DFT results

## ZrCa2TeO6 (P2_1)
r2SCAN results
magnetic moment per atom: 0.0 μB/atom